Computed values

As₂CsKZn₂ (space group P-3m1) was studied in PET-MAD-S 1.6 (machine-learned potential), where its VRH shear modulus G equals 24.83 GPa, its VRH Young's modulus equals 60.27 GPa, its elastic constant C11 equals 96.50 GPa, its elastic constant C12 equals 25.86 GPa, its elastic constant C13 equals 10.51 GPa and its elastic constant C33 equals 50.25 GPa.
N₃OZr₄ (space group Cmmm) was studied in SevenNet-0 (machine-learned potential), where its VRH shear modulus G equals 76.62 GPa, its VRH Young's modulus equals 208.4 GPa, its Γ-point frequency of the computational cell's topmost phonon branch equals 449.1 1/cm, its Poisson's ratio (Hill) equals 0.360, its polycrystalline longitudinal elastic wave velocity vl equals 6.995 km/s and its vt (polycrystal) equals 3.270 km/s.
Rb2MgMnF6 (space group P4/mmm) was studied in r2SCAN (remark: not the ground state), where its VRH shear modulus G equals 41.46 GPa, its VRH Young's modulus equals 105.0 GPa, its elastic constant C11 equals 131.6 GPa, its elastic constant C12 equals 46.87 GPa, its elastic constant C13 equals 46.70 GPa and its elastic constant C33 equals 131.0 GPa.
Within PET-MAD-S 1.6 (machine-learned potential), Al4SbP3 (space group P-43m) is found to have a VRH shear modulus G of 40.74 GPa, a VRH Young's modulus of 102.0 GPa, an AlP–AlSb mixing energy (F-43m endmembers as reference) of 71.58 meV/atom, a Poisson's ratio (Hill) of 0.252, a hardness (Vickers, empirical estimate) of 6.151 GPa and a polycrystalline longitudinal elastic wave velocity vl of 6.436 km/s.
Within MACE-MPA-0 (machine-learned potential), NiPd₃Ti₄ (space group Cm) (remark: doubtful) is found to have a VRH shear modulus G of 32.01 GPa, a VRH Young's modulus of 89.35 GPa, a Γ-point frequency of the computational cell's topmost phonon branch of 247.1 1/cm, a Poisson's ratio (Hill) of 0.395, a polycrystalline longitudinal elastic wave velocity vl of 4.861 km/s and a vt (polycrystal) of 2.022 km/s.
Within SevenNet-l3i5 (machine-learned potential), Ag₂Au₃In (space group C2) is found to have a VRH shear modulus G of 10.89 GPa, a VRH Young's modulus of 31.49 GPa, a Γ-point frequency of the computational cell's topmost phonon branch of 128.8 1/cm, an Ag₅In–Au₅In mixing energy (R32 endmembers as reference) of -40.40 meV/atom, a Poisson's ratio (Hill) of 0.446 and a polycrystalline longitudinal elastic wave velocity vl of 2.869 km/s.
WPtNi2 (space group I-4m2) was studied in MACE-MPA-0 (machine-learned potential), where its VRH shear modulus G equals 102.3 GPa, its VRH Young's modulus equals 273.0 GPa, its elastic constant C11 equals 339.8 GPa, its elastic constant C12 equals 238.7 GPa, its elastic constant C13 equals 218.5 GPa and its elastic constant C33 equals 445.3 GPa.
Within PET-OMat-S (machine-learned potential), Cd₄S₂SeTe (space group Amm2) is found to have a VRH shear modulus G of 14.42 GPa, a VRH Young's modulus of 39.04 GPa, a Poisson's ratio (Hill) of 0.354, a polycrystalline longitudinal elastic wave velocity vl of 3.544 km/s, a vt (polycrystal) of 1.687 km/s and a Debye temperature ΘD from the average sound velocity of 182.8 K.
AlAu₄Ga₃Zr₄ (space group P-43m) was studied in MACE-MPA-0 (machine-learned potential), where its VRH shear modulus G equals 36.78 GPa, its VRH Young's modulus equals 99.13 GPa, its Γ-point frequency of the computational cell's topmost phonon branch equals 244.3 1/cm, its ZrAuGa–ZrAuAl mixing energy (F-43m endmembers as reference) equals -0.563 meV/atom, its Poisson's ratio (Hill) equals 0.348 and its polycrystalline longitudinal elastic wave velocity vl equals 4.153 km/s.
Within PET-OMat-S (machine-learned potential), BaCuPS₄ (space group I-4) is found to have a VRH shear modulus G of 9.56 GPa, a VRH Young's modulus of 26.08 GPa, an elastic constant C11 of 63.69 GPa, an elastic constant C12 of 27.78 GPa, an elastic constant C13 of 28.11 GPa and an elastic constant C33 of 27.69 GPa.
CaCu2P2 (space group P4/nmm) was studied in MACE-MPA-0 (machine-learned potential), where its VRH shear modulus G equals 24.81 GPa, its VRH Young's modulus equals 67.76 GPa, its elastic constant C11 equals 128.7 GPa, its elastic constant C12 equals 54.27 GPa, its elastic constant C13 equals 64.84 GPa and its elastic constant C33 equals 131.7 GPa.
GeO₈Zn₆ (space group Fm-3m) was studied in MACE-MPA-0 (machine-learned potential), where its VRH shear modulus G equals 53.27 GPa, its VRH Young's modulus equals 142.8 GPa, its elastic constant C11 equals 196.7 GPa, its elastic constant C12 equals 126.2 GPa, its elastic constant C44 equals 70.23 GPa and its Γ-point frequency of the computational cell's topmost phonon branch equals 550.3 1/cm.
Ag₂Cu₃IrNi₆ (space group Immm) was studied in PET-OMat-S (machine-learned potential), where its VRH shear modulus G equals 56.56 GPa, its VRH Young's modulus equals 152.3 GPa, its Γ-point frequency of the computational cell's topmost phonon branch equals 257.3 1/cm, its IrNi₆Cu₅–IrNi₆Ag₅ mixing energy (Immm endmembers as reference) equals 49.34 meV/atom, its Poisson's ratio (Hill) equals 0.347 and its polycrystalline longitudinal elastic wave velocity vl equals 4.786 km/s.
Within MACE-MPA-0 (machine-learned potential), GaGe₂SnTi₂ (space group P1) is found to have a VRH shear modulus G of 73.11 GPa, a VRH Young's modulus of 180.7 GPa, a Γ-point frequency of the computational cell's topmost phonon branch of 288.1 1/cm, a Ti₂GaGe₃–Ti₂GaSn₃ mixing energy (Amm2 endmembers as reference) of 28.91 meV/atom, a Poisson's ratio (Hill) of 0.236 and a polycrystalline longitudinal elastic wave velocity vl of 5.522 km/s.
InS₂Sb (space group Cm) was studied in r2SCAN+rVV10, where its VRH shear modulus G equals 14.49 GPa, its VRH Young's modulus equals 37.39 GPa and its Poisson's ratio (Hill) equals 0.290.
TiNi4Cu3 (space group I4/mmm) was studied in PET-OMat-S (machine-learned potential), where its VRH shear modulus G equals 66.95 GPa, its VRH Young's modulus equals 177.8 GPa, its elastic constant C11 equals 237.6 GPa, its elastic constant C12 equals 130.0 GPa, its elastic constant C13 equals 152.4 GPa and its elastic constant C33 equals 202.8 GPa.
Within r2SCAN, MgLiCuSiSTe3 (space group P1) is found to have a VRH shear modulus G of 19.31 GPa, a VRH Young's modulus of 50.50 GPa, a Γ-point frequency of the computational cell's topmost phonon branch of 443.4 1/cm, a Poisson's ratio (Hill) of 0.308, a polycrystalline longitudinal elastic wave velocity vl of 4.042 km/s and a vt (polycrystal) of 2.130 km/s.
Ag₂AlAu₆ (space group Immm) was studied in EAM (force field), where its VRH shear modulus G equals 30.32 GPa, its VRH Young's modulus equals 84.94 GPa, its Γ-point frequency of the computational cell's topmost phonon branch equals 226.5 1/cm, its Poisson's ratio (Hill) equals 0.401, its polycrystalline longitudinal elastic wave velocity vl equals 3.426 km/s and its vt (polycrystal) equals 1.393 km/s.
AgMoZr₆ (space group C2/m) was studied in PET-OMat-S (machine-learned potential), where its VRH shear modulus G equals 34.55 GPa, its VRH Young's modulus equals 93.00 GPa, its Poisson's ratio (Hill) equals 0.346, its polycrystalline longitudinal elastic wave velocity vl equals 4.472 km/s, its vt (polycrystal) equals 2.170 km/s and its Debye temperature ΘD from the average sound velocity equals 262.1 K.
Within rigid-ion Morse (force field), BaSrAl4O8 (space group P1) is found to have a VRH shear modulus G of 35.63 GPa, a VRH Young's modulus of 90.68 GPa, a Γ-point frequency of the computational cell's topmost phonon branch of 877.8 1/cm, a Poisson's ratio (Hill) of 0.272, a polycrystalline longitudinal elastic wave velocity vl of 5.381 km/s and a vt (polycrystal) of 3.009 km/s.
Al₃MnS₈Zn₂ (space group R-3m) was studied in PET-OMat-S (machine-learned potential), where its VRH shear modulus G equals 45.31 GPa, its VRH Young's modulus equals 114.1 GPa, its elastic constant C11 equals 148.9 GPa, its elastic constant C12 equals 49.07 GPa, its elastic constant C13 equals 40.16 GPa and its elastic constant C33 equals 154.6 GPa.
Sc4AsTe3Se (space group Cm) was studied in PET-OMAD-S (machine-learned potential), where its VRH shear modulus G equals 38.70 GPa, its VRH Young's modulus equals 94.62 GPa, its Γ-point frequency of the computational cell's topmost phonon branch equals 250.9 1/cm, its Sc₄AsSe₄–Sc₄AsTe₄ mixing energy (I4/m endmembers as reference) equals 16.94 meV/atom, its Poisson's ratio (Hill) equals 0.222 and its polycrystalline longitudinal elastic wave velocity vl equals 4.496 km/s.
Within SevenNet-0 (machine-learned potential), Ca₂H₆Ru (space group Fm-3m) is found to have a VRH shear modulus G of 19.40 GPa, a VRH Young's modulus of 51.43 GPa, an elastic constant C11 of 79.51 GPa, an elastic constant C12 of 34.02 GPa, an elastic constant C44 of 17.44 GPa and a Poisson's ratio (Hill) of 0.326.
Within PET-OMAD-S (machine-learned potential), Al₂AsB₄P₃Sb₂ (space group Cm) is found to have a VRH shear modulus G of 60.02 GPa, a VRH Young's modulus of 150.4 GPa, a Γ-point frequency of the computational cell's topmost phonon branch of 707.8 1/cm, an AlB₂P₂Sb–AlB₂As₂Sb mixing energy (P3m1 endmembers as reference) of -23.03 meV/atom, a Poisson's ratio (Hill) of 0.253 and a hardness (Vickers, empirical estimate) of 9.062 GPa.
Cu₃Ga₃Hf₂Ti (space group Amm2) was studied in PET-OMat-S (machine-learned potential), where its VRH shear modulus G equals 62.73 GPa, its VRH Young's modulus equals 160.9 GPa, its Γ-point frequency of the computational cell's topmost phonon branch equals 247.6 1/cm, its HfCuGa–TiCuGa mixing energy (P-62m endmembers as reference) equals 2.905 meV/atom, its Poisson's ratio (Hill) equals 0.282 and its polycrystalline longitudinal elastic wave velocity vl equals 4.675 km/s.
Within MACE-MPA-0+D3(BJ) (machine-learned potential), Hf₂PtS₆ (space group C2/m) is found to have a VRH shear modulus G of 20.59 GPa, a VRH Young's modulus of 53.23 GPa, a Γ-point frequency of the computational cell's topmost phonon branch of 333.4 1/cm and a Poisson's ratio (Hill) of 0.293.
Within PET-OMAD-S (machine-learned potential), Ba₃Ga₂Ge₆Pd₃Si (space group Fmm2) is found to have a VRH shear modulus G of 35.32 GPa, a VRH Young's modulus of 90.88 GPa, a Γ-point frequency of the computational cell's topmost phonon branch of 268.0 1/cm, a BaPdSiGe₂–BaPdGaGe₂ mixing energy (I4mm endmembers as reference) of -1.096 meV/atom, a Poisson's ratio (Hill) of 0.286 and a polycrystalline longitudinal elastic wave velocity vl of 4.099 km/s.
Within r2SCAN, Na₄NpO₅ (space group I4/m) (remark: doubtful) is found to have a VRH shear modulus G of 39.64 GPa, a VRH Young's modulus of 96.34 GPa, an elastic constant C11 of 72.84 GPa, an elastic constant C12 of 30.90 GPa, an elastic constant C13 of 40.99 GPa and an elastic constant C33 of 183.4 GPa.
Within MACE-MPA-0+D3(BJ) (machine-learned potential), Cl₆GeRbV (space group P312) is found to have a VRH shear modulus G of 6.12 GPa, a VRH Young's modulus of 16.19 GPa, an elastic constant C11 of 32.75 GPa, an elastic constant C12 of 18.53 GPa, an elastic constant C13 of 10.88 GPa and an elastic constant C33 of 12.92 GPa.
Within MACE-MPA-0 (machine-learned potential), Ba2CuAuAs2 (space group C2/m) is found to have a VRH shear modulus G of 31.78 GPa, a VRH Young's modulus of 78.43 GPa, a Γ-point frequency of the computational cell's topmost phonon branch of 157.0 1/cm, a BaCuAs–BaAuAs mixing energy (P63/mmc endmembers as reference) of 3.093 meV/atom, a Poisson's ratio (Hill) of 0.234 and a polycrystalline longitudinal elastic wave velocity vl of 3.609 km/s.
Within PET-OMat-S (machine-learned potential), Cu₈ScSi₈U₃ (space group I4mm) is found to have a VRH shear modulus G of 30.51 GPa, a VRH Young's modulus of 84.51 GPa, a Γ-point frequency of the computational cell's topmost phonon branch of 382.6 1/cm, a UCu₂Si₂–ScCu₂Si₂ mixing energy (P4/nmm endmembers as reference) of 2.891 meV/atom, a Poisson's ratio (Hill) of 0.385 and a polycrystalline longitudinal elastic wave velocity vl of 4.523 km/s.
As₄Cs₄Cu₃Ni (space group P1) was studied in PET-OMat-S (machine-learned potential), where its VRH shear modulus G equals 11.10 GPa, its VRH Young's modulus equals 28.08 GPa, its Γ-point frequency of the computational cell's topmost phonon branch equals 293.4 1/cm, its CsCuAs–CsNiAs mixing energy (C2/m endmembers as reference) equals 3.926 meV/atom, its Poisson's ratio (Hill) equals 0.265 and its polycrystalline longitudinal elastic wave velocity vl equals 2.707 km/s.